Simulation summary

At the MACE-MPA-0 (machine-learned potential) level, tetragonal MgP2 in I4122 shows a heat of formation of -0.29 eV per atom.
At the MS-B86bl level, tetragonal CuZr4As in P4/mcc (remark: doubtful: it includes the strain energy of another functional's geometry) shows a heat of formation of -0.54 eV per atom.
According to PBEsol, rhombohedral ordered Cd0.5Hg0.5S in R-3m has a heat of formation of -0.30 eV per atom.
According to BEEF-vdW, rhombohedral In2Se in R-3m (remark: doubtful: it includes the strain energy of another functional's geometry) has a heat of formation of -0.30 eV per atom.
At the HSE06 level, orthorhombic IrNbSi in Pnma shows a heat of formation of -1.04 eV per atom.
At the PBEsol level, Hf4Ni in I4/mmm shows a heat of formation of -0.17 eV per atom.
According to SevenNet-l3i5 (machine-learned potential), orthorhombic LaSO in Cmce has a heat of formation of -2.66 eV per atom.
According to LDA, SnSi4C in Cm (remark: doubtful: it includes the strain energy of another functional's geometry) has a heat of formation of 0.29 eV per atom.
According to rMS-RPBEl, Mn2Fe4SnSi in P4/mmm (1 + 1 superlattice) (remark: doubtful: it includes the strain energy of another functional's geometry) has a heat of formation of -0.12 eV per atom.
At the r2SCAN level, monoclinic ZrCeSr2N4 in P2/m (1 + 1 superlattice) shows a heat of formation of -1.51 eV per atom.
At the PBEsol level, orthorhombic Mo2VNbB4 in Amm2 shows a heat of formation of -0.72 eV per atom.
At the PBEsol level, tetragonal FeRhZr4 in I422 shows a heat of formation of -0.36 eV per atom.
At the r2SCAN level, Ba4SeSTe2 in Pmm2 shows a heat of formation of -2.24 eV per atom.
At the RPA@r²SCAN level, trigonal BaGe2 in P-3m1 shows a heat of formation of -0.56 eV per atom.
At the PBEsol level, SrCaPt4Sb4 in P4/nmm (2 + 2 superlattice) shows a heat of formation of -0.74 eV per atom.
According to r2SCAN, cubic AuPt3 in Pm-3m has a heat of formation of 0.05 eV per atom.